Q: What does r2SCAN+rVV10 give for the reaction O-Si(nPr)Cl2* + H2O → O-SiCl2(OH)* + C3H8 (co-reactant's ligand exchange; following O-H* + Si(nPr)Cl3 → O-Si(nPr)Cl2* + HCl; the grafted Si is bonded to one O of the surface) on α-cristobalite SiO2(101) with 4.9 single silanols per nm² (1.63 nm² cell) (remark: this method missed its lab check on barriers; a higher saddle may lie on the way)?
A: The activation barrier (from the adsorbed state) is 2.21 eV, the transition-state energy (relative to the separated reactants) is 1.47 eV and the reverse barrier (from the adsorbed products) is 2.73 eV.

Q: What does r2SCAN+rVV10 give for the reaction GeH2(g) + Cl* → GeH2Cl* (insertion in a surface bond) at a surface Si atom on Cl-covered Si(001)-2×1 (2.36 nm² cell) (remark: not checked against measurements)?
A: The activation barrier (from the adsorbed state) is 0.03 eV, the transition-state energy (relative to the separated reactants) is -0.44 eV, the reverse barrier is 1.44 eV and the overall barrier (largest rise from any state to a later one) is 0.03 eV.